HSE06 hybrid DFT predicts that a nitrogen dangling bond with two Si neighbours and one Ga neighbour plus an added F atom, near the interface of Si3N4 grown on the polar faces of GaN (interface 1, GaN (0001) (Ga face)/amorphous Si3N4, d = 1.4 Å into the Si3N4) (remark: one site in one model; the carrier is trapped on other atoms nearby; the site was built around H, so may be tight; a lower structure may be missing; not checked against measurements) has a F binding energy at fixed charge state q = 0 (free-atom reference, positive = bound) of 1.57 eV and a binding energy relative to an isolated F atom (positive if bound) with the Fermi level at the valence band maximum of GaN of 1.57 eV.
transition-state theory with Eckart tunneling on PBE0-D3(BJ)//ωB97X-D3(BJ) predicts that the gas-phase silylation Ir(acac)(CO)2 + Si2Cl6 → Ir(SiCl3)(CO)2 + SiCl3OC(CH3)(CHC(CH3)(O)) (acac: acetylacetonate) (remark: not checked against measurements; part of the path wasn't followed, so the barrier may be higher; the pair may be trapped as a complex) has a log10 k_HPL at 100 °C (k in cm³/molecule/s) of -35.0, a log10 k_HPL at 200 °C (k in cm³/molecule/s) of -30.9, a log10 k_HPL at 300 °C (k in cm³/molecule/s) of -28.3 and a log10 k_HPL at 400 °C (k in cm³/molecule/s) of -26.4.
ωB97X-D3(BJ) predicts that the reaction SnCl2(g) + Si2Cl6(g) → Sn(SiCl3)Cl(g) + SiCl4(g) has a reaction entropy change ΔS at 298 K and a pressure of 1 bar of 9.2 J/(mol K) and a ΔZPE of reaction of 0.2 kJ mol⁻¹.
r2SCAN ΔSCF on r2SCAN+rVV10 geometries predicts that a surface Ta atom (bonded to 5 N, and to S of the adsorbate; 0.7 Å below the adsorbate-free surface's top heavy atom) beside intact adsorbed H2S on bare cubic TaN(100), distorted (coverage 0.65 per nm²) (remark: its lab check passed, but had no case like this; the thin slab distorts; the surface is metastable, as it has a lower form; the slab is probably too thin, so it may be 0.4 eV off; its calibration, in a metal, may not carry over; at best metastable, as a reacted form is lower) has a Ta 4f7/2 core-level binding energy relative to EF (calibrated against one experimental peak) of 23.88 eV.
r2SCAN-D4//ωB97X-D3(BJ) predicts that the homogeneous gas-phase protolytic reaction between Sn(CH3)Cl3 and HCl producing SnCl4 and CH4 has a ΔrH(298 K) of -72.8 kJ mol⁻¹.
r2SCAN ΔSCF on r2SCAN+rVV10 geometries gives an O atom (in OH; bonded to H, and to 3 Cu of the surface) of reacted HNO3 (split into NO2 (on Cu) and OH (on Cu)) on clean (111) surface of copper (adsorbed at a surface density of 1.14 × 10¹⁴ per cm²) (remark: other products may be lower) an O 1s core-level binding energy relative to EF (calibrated against one experimental peak) of 531.03 eV.
PBE0-D3(BJ)//ωB97X-D3(BJ) gives the complex of RhH(CO)4 with atomic chlorine that precedes the gas-phase abstraction yielding Rh(CO)4 and HCl (in the doublet electronic state) (remark: not checked against measurements) a ΔH_298 with respect to the isolated reactants of -100.0 kJ mol⁻¹.
r2SCAN+rVV10 gives Re_3 adsorbed on pristine rutile TiO2(110) (energetically preferred flat adsorption geometry) (remark: depends on the slab's thickness; the flat form isn't level) a smallest Re-Re separation within the cluster of 2.25 angstrom, a shortest interatomic distance to O in the surface of 1.97 angstrom, a total Bader charge of the cluster of 1.24 e, a sum of the Hirshfeld spin moments of the cluster atoms of 0.8 Bohr magnetons and a metal–support adhesion energy of the whole cluster, with the free cluster held in its adsorbed shape (positive if bound) of 7.25 eV.
r2SCAN on HSE06 geometries gives a complex of a silicon-on-hafnium substitution and a zirconium-on-hafnium substitution (Si_Hf–Zr_Hf) in o-HfO2 [Pca2_1, no. 29] (charge +1, spin 1/2, about C1 symmetry, nucleus: O with 1 Si at 1.78 Å, 1 Hf at 2.48 Å and 1 Zr at 2.71 Å, with the most spin) (remark: the electron may be partly the host's own; in a test radical the isotropic part was over 25% off the all-electron value) a ¹⁷O Fermi contact term of -89.9 MHz and an anisotropic part b of the ¹⁷O hyperfine interaction (A∥ = a_iso + 2b) of -105 MHz.
r2SCAN+rVV10 with HSE06 band edges gives an interstitial gold atom (Au_i) in wurtzite CdSe [P6_3mc, no. 186] (each chemical potential set to the energy per atom of the pure element) (remark: a lower state may be missing; not checked against measurements) an E_form (EF at midgap) of 1.02 eV and an energetically most favorable charge state, Fermi level halfway between VBM and CBM of 1 e.
HSE06 hybrid DFT gives a complex of a germanium-on-zirconium substitution and a silicon-on-zirconium substitution (Ge_Zr–Si_Zr) in baddeleyite (ZrO2) (charge +1, spin 1/2, about C1 symmetry, nucleus: Ge with 5 O at 1.80 to 1.93 Å, part of the defect, 4.77 Å from the atom with the most spin) (remark: the isotropic part lacks core polarization) an isotropic hyperfine coupling A_iso of the ⁷³Ge nucleus of 0.10 MHz and a uniaxial part (A∥ − A_iso)/2 of the Ge-73 hyperfine tensor of -0.04 MHz.
rev-vdW-DF2 predicts that the band of the bend of CH bonded to two C and Ru (the 7th highest in wavenumber of 8 such; one mode per cell) at the reacting site after the step Ru(chd)(CO)3 → Ru(chd)(CO)2* + CO (chd = 1,3-cyclohexadiene) on α-cristobalite SiO2(101) with 4.9 single silanols per nm² (1.6 nm² cell) (remark: not checked against measurements; the product may have lower forms) has an IR band intensity per simulation cell (electric field along the surface normal) of 0.2 km/mol.
HSE06 hybrid DFT gives interstitial O near the Al2SiO5/GaN(0001) interface (3.1 Å into the amorphous Al2SiO5 from interface 2, the N face, (000-1), of GaN against Al2SiO5, bonded to 1 Al + 1 O at charge +1, bonded to 1 Al + 1 Si at charge -2) (remark: one site in one model; a metastable level; includes a wider rearrangement of the stack; the defect moves or rebonds away from this site; this method missed its lab check; includes rebonding) a vertical trap level above EV of GaN, charge state -1 → -2 of 3.96 eV, a structural relaxation energy after vertical charging, q = -1 to q = -2 of 2.27 eV and a mass-weighted displacement ΔQ between charge states -1 and -2 of 10.0 amu^½ Å.
PBEsol (partly with r2SCAN force constants) + T-matrix and Boltzmann transport gives a rhenium-on-magnesium substitution (Re_Mg) in MgO [Fm-3m, no. 225] (charge state +2, 3 unpaired electrons, free-carrier scattering neglected) (remark: the same calculation in r2SCAN missed its lab check on dopants that give free carriers; the defect's scattering is probably a little low; leaves out scattering by the defect's spin or reorientation) a phononic thermal conductivity at 300 K with 1 × 10¹⁷ defects per cubic centimeter of 54.2 W/(m·K), a 300 K lattice thermal conductivity at a defect density of 1E18 cm-3 of 53.8 W/(m·K), a κph (T = 300 K, n_def = 1 × 10¹⁹ cm⁻³) of 50.6 W/(m·K), a lattice thermal conductivity at 300 K for a defect concentration of 1 × 10²⁰ cm⁻³ of 35.7 W/(m·K) and a κ_lat(300 K) at a defect concentration of 1×10²¹ cm⁻³ of 13.1 W/(m·K).
B2GP-PLYP-D3(BJ)//ωB97X-D3(BJ) predicts that gaseous Fe(CO)4(NMe3) (name: tetracarbonyl(trimethylamine)iron) (remark: not checked against measurements; the double hybrid and the other functionals disagree) has a vertical IP of 8.52 eV and an adiabatic ionization potential of 7.96 eV.
LAK on r2SCAN geometries predicts that a Ga atom (bonded to 4 O; 3.30 Å from the defect) at interstitial H (charge -1; as a hydroxyl; nearest metals In at 2.4 Å, Ga at 2.6 Å, In at 2.8 Å, Ga at 3.1 Å and Ga at 3.3 Å) in amorphous In-Ga oxide (In:Ga = 1:1) (remark: such values missed their lab check; a learned potential made the glass; metals trap two of the electrons, and in HSE06 such forms are almost never as stable as charge +1) has a ⁷¹Ga quadrupolar coupling constant C_Q of 21.3 MHz.
ωB97X-D3(BJ) gives the product complex of the gas-phase reaction Hf(N(CH3)2)3Cp + SiH(NH2)3 → HfH(N(CH3)2)3 + Si(NH2)3(cyclo[CHCHCHCHCH]) (singlet; second reactant: a molecular model of a hydride on nitride; surface modeled: silicon nitride) a Mayer bond order of the additional N–Si bond between the two reactants of 0.73 and a Hirshfeld partial charge summed over the first reactant's atoms of -0.03 e.
HSE06 on r2SCAN geometries predicts that a metal with a share of the trapped electrons at interstitial H (charge -1; with two electrons trapped on metals) in non-crystalline In–Ga–Zn oxide with [In]:[Ga]:[Zn] = 3:1:2 (remark: such values missed their lab check; a learned potential made the glass; most sites may ionize in a larger cell; some sites include a lasting rearrangement of the glass; most sites are probably less stable than at charge +1) has a mean absolute ⁷¹Ga quadrupolar coupling constant C_Q over 7 sites where that atom is Ga of 20.3 MHz, a smallest magnitude of the ⁷¹Ga quadrupole coupling constant C_Q over 7 sites where the metal is Ga of 11.9 MHz, an absolute ⁷¹Ga C_Q (highest of 7 sites where that metal is Ga) of 30.0 MHz and a 1σ spread in the absolute ⁷¹Ga quadrupole coupling constant C_Q across 7 sites where the atom is Ga of 7.0 MHz.
rev-vdW-DF2 gives SiHCl2 adsorbed at 13.4 Si nm⁻² precoverage on the Ni-terminated δ-Ni2Si(100) surface (axes b<a<c) (periodic surface cell of 1.05 square nanometres) (remark: the surface itself rearranges) a d_min(Si_ads-Si_surf) of 2.35 angstrom, a longest Cl-Si bond length in the adsorbate of 2.08 angstrom and a d_Si–H of the adsorbed species of 1.49 angstrom.
r2SCAN meta-GGA gives a free-standing 0.78 nm diameter [110] nanowire of W2N [I41/amd] (24 atoms per repeat, as W16N8) a N_broken/N_bulk for bonds no longer than 2.53 Å in the ideal cut of 27 % and an undercoordinated atom fraction (as cut, before relaxation) of 58 %.
ωB97M-V/SMD//B3LYP-D4 with no outer waters and a literature proton hydration energy gives the aqueous [Cr(NH3)(H2O)5]³⁺/²⁺ couple (remark: this method missed its lab check; the method's mean absolute error on like measurements is 0.49 V) a standard reduction potential on the SHE scale of 0.41 V.
ωB97M-V/SMD//B3LYP-D4 with 12 explicit outer waters predicts that the [Cu(C9H6NO)(H2O)] species in an aqueous medium (T-shaped, singlet, ligand bound by 1 phenolic O and 1 ring N; ligand, in any protonation state: 8-hydroxyquinolinate) has a total intrinsic atomic orbital (IAO) charge on the outer waters of -0.10 e.
LAK on r2SCAN geometries gives In2O3:Y (Ia-3, [Y] = 4.8×10²⁰ cm⁻³, 1.56% of In sites) (ordered neutral dopants, site CN = 6 (O neighbors), undoped-host lattice (r2SCAN), site sym. 2, w/o SOC) (remark: not checked against measurements; another form is close in energy, and other methods may prefer it) a conduction band velocity normalized to the undoped band's at the level one electron per dopant would reach (corrected for the dopant array's band folding) of 0.99, a Bloch character of the unfolded conduction band at the filling level for one electron per dopant atom of 98 %, an Y-projected weight of the conduction band at the EF expected for one electron per dopant of 0.3 % and a projection of the pristine host conduction band onto the atom the dopant replaces, at the Fermi energy assuming one electron per dopant of 0.9 %.
r2SCAN with semicore states gives an O atom (bonded to 2 Ga and 1 Zn at 1.84 to 1.94 Å) in non-crystalline Ga-Zn oxide of metal composition Ga:Zn = 1:5 (quenched structure 7, no defects) (remark: such values missed their lab check; a learned potential made the glass) a ¹⁷O quadrupole coupling C_Q (eQV_zz/h) of 5.45 MHz.
RPBE//rev-vdW-DF2 predicts that the balanced reaction WCl6(g) + 6 Zn(C2H5)2(g) ⟶ W(s) + 3 H2(g) + 6 C2H4(g) + 6 Zn(C2H5)Cl(g) (remark: this method missed its lab check, putting depositions too far uphill) has an E_elec(products) − E_elec(reactants) of -0.46 eV, a ΔG at 200 °C with each gas at 1 bar of -6.71 eV, a ΔG at 300 °C with each gas at 1 bar of -7.83 eV and a ΔG at 400 °C with each gas at 1 bar of -8.94 eV.
transition-state theory with Eckart tunneling on PW6B95-D3(BJ)//ωB97X-D3(BJ) predicts that the gas-phase silylation Sb(N(CH3)2)3 + SiH4 → Sb(N(CH3)2)2(SiH3) + HN(CH3)2 (remark: not checked against measurements) has a log10 k_HPL at 100 °C (k in cm³/molecule/s) of -29.0, a log10 k_HPL at 200 °C (k in cm³/molecule/s) of -25.5, a log10 k_HPL at 300 °C (k in cm³/molecule/s) of -23.2 and a log10 k_HPL at 400 °C (k in cm³/molecule/s) of -21.6.
LAK ΔSCF on r2SCAN geometries gives a metal with a share of the trapped electrons at interstitial H (charge -1; with two electrons trapped on metals) in non-crystalline In–Ga–Zn oxide with [In]:[Ga]:[Zn] = 2:3:1 (remark: not checked against measurements; a learned potential made the glass; without the cell's charged background, about 0.2 eV higher per unit of positive charge; some sites may ionize in a larger cell; some sites aren't minima in HSE06; most sites include a lasting rearrangement of the glass; most sites are probably less stable than at charge +1) an average Ga 2p chemical shift at 20 gallium sites from the mean gallium binding energy in the defect-free film of -0.58 eV, a minimum Ga 2p core-level binding-energy shift over 20 Ga sites (relative to the Ga mean in the defect-free film) of -1.03 eV and a Ga 2p BE shift vs. the defect-free film's Ga mean (highest of 20 sites occupied by Ga) of 0.13 eV.
RPBE on r2SCAN geometries predicts that a beryllium-on-oxygen substitution (Be_O) in IrO2 [P4_2/mnm, no. 136] (remark: not checked against measurements) has a solution energy of Be relative to bulk Be and O2 of 1.43 eV.
r2SCAN meta-GGA predicts that monoclinic (P21/c) Hf0.5Zr0.5O2 with La on 3.12% of the cation sites and P on 3.12% of the cation sites (stress-free, one quasi-random Hf15Zr15LaPO64 cell) (remark: not checked against measurements) has a smallest pseudocubic lattice constant of 5.173 angstrom, a pseudocubic lattice parameter bpc, with apc ≤ bpc ≤ cpc of 5.184 angstrom and a pseudocubic long-axis length of 5.355 angstrom.
optB86b-vdW on r2SCAN geometries predicts that bismuth diffusion by exchange with a vacancy in HfB2 [P6/mmm, no. 191] (substitutional on the Hf site, paired with V_Hf) (remark: the same calculation in r2SCAN missed its lab check; may not be converged with the cell's size; an upper bound) has an activation energy of diffusion at a fixed vacancy concentration of 5.34 eV.
TASK gives V_O with added S near the a-SiO2/a-InGaZnO4 interface (depth in a-InGaZnO4 = 6.4 Å, relative to interface 1) (remark: one site in one model; one charge is only metastable; the glass itself may hold the carrier; the same calculation in HSE06 missed its lab check) an Et − Ev (+1/0), a-InGaZnO4 of -0.13 eV.
ωB97M-V//r2SCAN+rVV10 gives the ligand transfer F* + HBr → Br* + HF, which hands Br to a top Mg atom (originally bonded to 5 F) on (110) surface of MgF2 (in-plane supercell area: 1.58 nm2) (remark: r2SCAN+rVV10 missed its lab check on barriers; no saddle was found; the ligand ends on another atom) an activation barrier relative to the adsorbed state of 1.06 eV.